{"compound": "(110)Si/SiO2 structure", "system": "model's 97 Si atoms bonded to four Si in the Si in a stack", "method": "PBEsol on HSE06 geometries", "remark": "atoms' shifts narrowly missed their lab check; one small model of the interface; the frozen core made Si's shifts 12% too large in test molecules", "mean initial-state Si 2p binding-energy shift (relative to the mean line inside the Si) [eV]": -0.02, "lowest initial-state Si 2p binding-energy shift (relative to the mean line inside the Si) [eV]": -0.37, "highest initial-state Si 2p binding-energy shift (relative to the mean line inside the Si) [eV]": 0.19}
{"compound": "polar orthorhombic (Pca21) HfO2 with Si on 6.25% of the cation sites", "system": "(111) film at -2% biaxial strain, one quasi-random Hf30Si2O64 cell, single domain, axis 1 the long one and 3 along the polarization as counted from fluorite", "method": "r2SCAN+rVV10", "clamped-ion piezoelectric constant e33 [C/m²]": 0.54, "internal-strain part of the piezoelectric constant e33 [C/m²]": -2.71, "clamped-ion elastic constant C33 [GPa]": 492}
{"compound": "homogeneous gas reaction MoCl5 + CH3 → MoCl4 + CH3Cl (abstraction route)", "method": "ωB97X-D3(BJ)", "activation entropy at 298 K and 1 bar (from separated reactants, triplet path) [J/(mol K)]": -164.3, "zero-point contribution to the activation enthalpy (from separated reactants, triplet path) [kJ/mol]": 17.1}
{"compound": "film of SiO2 on (001) Si0.75Ge0.25 fully strained to Si", "system": "O atom (bonded to 2 Si at 1.57 to 1.74 Å with an angle of 152°; 3.2 Å from the defect's centre; 2.2 Å into the amorphous SiO2 from the interface) at interstitial H (charge -1; 4.3 Å into the amorphous SiO2 from the interface) in a stack", "method": "HSE06 ΔSCF", "remark": "atoms' shifts narrowly missed their lab check; one small model of the interface; the alloy is an ordered stand-in", "core-level O 1s binding-energy shift (relative to the mean line inside the amorphous SiO2 without the defect) [eV]": -2.31}
{"compound": "BaPtAs2", "space_group": "Cmcm, no. 63", "system": "DFT-r2SCAN optimised structure, c0 < a0 < b0", "method": "LAK + Boltzmann transport with a constant mean free path", "remark": "not checked against measurements", "transverse orbital magnetoresistance Δρ/ρ (averaged over three axes, with field times mean free path at 100 T nm) [%]": 2.5, "transverse orbital magnetoresistance Δρ/ρ (averaged over three axes, with field times mean free path at 1000 T nm) [%]": 63, "longitudinal orbital magnetoresistance Δρ/ρ (averaged over three axes, with field times mean free path at 100 T nm) [%]": 1.4, "longitudinal orbital magnetoresistance Δρ/ρ (averaged over three axes, with field times mean free path at 1000 T nm) [%]": 26}
{"compound": "Cl-atom loss on electron ionization of gaseous SbHCl (products: SbH⁺ + Cl + 2 e⁻)", "method": "PBE0-D3(BJ)//ωB97X-D3(BJ)", "remark": "not checked against measurements", "thermochemical threshold energy at 0 K [eV]": 11.88}
{"compound": "gas-phase electron-impact dissociative ionization e + BBr2(SH) → BBr2⁺ + SH + 2e", "method": "ωB97M-V//ωB97X-D3(BJ)", "remark": "not checked against measurements", "thermochemical threshold energy at 0 K [eV]": 11.54}
{"compound": "InGaZnO4 with an amorphous structure", "system": "O atom (bonded to 1 In, 2 Ga and 1 Zn; 3.50 Å from the defect) at interstitial H (charge +1; as a hydroxyl; nearest metals In at 2.5 Å, In at 2.7 Å, Ga at 2.7 Å, Ga at 2.9 Å and In at 3.1 Å)", "method": "DFT (r2SCAN)", "remark": "such values missed their lab check; a learned potential made the glass", "quadrupole coupling C_Q of ¹⁷O [MHz]": 2.37, "field-gradient asymmetry η": 0.49}
{"compound": "Ge (Fd-3m) with C on 1.56% of the Ge sites (6.8×10²⁰ cm⁻³)", "system": "periodic array of neutral dopants, at the undoped r2SCAN lattice, no spin-orbit coupling, conduction band edge taken at L", "method": "DFT (r2SCAN)", "remark": "not checked against measurements; the doped cell is a semimetal", "dopant scattering potential for electrons (rms matrix element times cell volume, between states 0.96 Å⁻¹ apart and 0.02 eV from the band edge) [eV Å³]": 220}
{"compound": "[Mn(C2H3N3)(H2O)5]2+ = [Mn(C2H2N3)(H2O)5]+ + H+ (aqueous)", "system": "ligand, in any protonation state: 1,2,4-triazole", "method": "PBE0-D3(BJ)/SMD//B3LYP-D4 with no outer waters and a literature proton hydration energy", "remark": "the same calculation in ωB97M-V/SMD missed its lab check; the method's mean absolute error on like measurements is 4.1 log units", "pKa at 25 °C": 7.6}
{"compound": "rutile TiO2 with 1 Ba for Ti and 2 F for O in 16 formula units", "system": "lowest arrangement found, stress-free, space group P1, the ideal rutile cell's axes a ≤ b, single domain at 0 K and fixed strain", "method": "r2SCAN+rVV10 with PBEsol's Born charges and ε∞", "remark": "this method missed its lab check; the rutile cell is partly reconstructed; the rutile cell can't hold a distortion that may lower it; undoped rutile TiO2 comes out much too soft", "permittivity between fields of ±1 MV/cm (along c)": 179, "polarization induced by 1 MV/cm (along c, in the stiffer sense) [μC/cm²]": 15.42, "energy density stored at 1 MV/cm (along c, in the stiffer sense) [J/cm³]": 7.36, "polarization induced by 1 MV/cm (along c, in the softer sense) [μC/cm²]": 16.08, "energy density stored at 1 MV/cm (along c, in the softer sense) [J/cm³]": 8.03}
{"compound": "Zr-doped monoclinic HfO2 (space group P21/c), 50% of cation sites, with the dopants filling adjacent cation planes one after another normal to the b axis of the polar phase", "system": "unstrained Hf16Zr16O64 supercell", "method": "DFT (PBEsol)", "remark": "not checked against measurements", "mean optical permittivity": 5.13}
{"compound": "gas-phase dissociative electron attachment e⁻ + InPhCl2 → InPhCl⁻ + Cl", "method": "r2SCAN-D4//ωB97X-D3(BJ)", "remark": "not checked against measurements", "thermochemical threshold energy at 0 K [eV]": 1.59}
{"compound": "1 ML H(fcc)/Ru(0001)", "system": "surface Ru atom (bonded to 2 H and 9 Ru, and to N of the adsorbate; level with the adsorbate-free surface's top heavy atom; one of 3 alike) beside intact adsorbed NH, adsorbed at an areal density of 0.99/nm²", "method": "RPBE ΔSCF on r2SCAN+rVV10 geometries", "remark": "at best metastable, as a reacted form is lower; a bond of the surface opens", "core-level Ru 3d5/2 binding energy (from the Fermi level, calibrated to one measured line) [eV]": 280.01, "core-level Ru 3d5/2 binding-energy shift (relative to the substrate's own line) [eV]": 0.02}
{"compound": "inward transport of fluorine atoms at the (111)-oriented copper surface", "system": "from the most stable adsorbed state of F to its most stable absorbed state at depth ≤ 2.15 Å, at 2.0 atoms/nm²", "method": "BEEF-vdW on rescaled rev-vdW-DF2 geometries", "remark": "not checked against measurements", "overall barrier (without zero-point energy) [eV]": 2.44}
{"compound": "amorphous phase of In-Ga-Zn-O with 1:3:2 cation stoichiometry", "system": "In atom (with a share of the trapped electrons; neighbours O at 2.08, 2.15, 2.24 and 2.64 Å; nearest metal Ga at 2.57 Å; 3.81 Å from the defect) at interstitial H (charge -1; as a hydroxyl; nearest metals Zn at 2.4 Å, Zn at 2.5 Å, Zn at 2.8 Å, In at 2.9 Å and Ga at 2.9 Å)", "method": "LAK on r2SCAN geometries", "remark": "such values missed their lab check, which had only other elements; a learned potential made the glass; metals trap two of the electrons, and in HSE06 such forms are almost never as stable as charge +1", "quadrupole coupling C_Q of ¹¹⁵In [MHz]": -474, "field-gradient asymmetry η": 0.30}